Computed values

| Formula | Space group | System | Functional | dNN(Sn–Ga) at q = 0 [Å] | off-centre displacement of the Sn atom at charge 0 [Å] | dNN(Sn–Ga) at q = -1 [Å] | off-centre displacement of the Sn atom at charge -1 [Å] |
|---|---|---|---|---|---|---|---|
| ordered Ga₀.₈₇₅Al₀.₁₂₅As | F4̄3m, cubic | Sn on the As site (SnAs), ordered-alloy host, Wyckoff position 16e, coordinated by 4 Ga atoms (mean bond length 2.46 Å) | DD-RSH-CAM | 2.56 | 0.04 | 2.54 | 0.02 |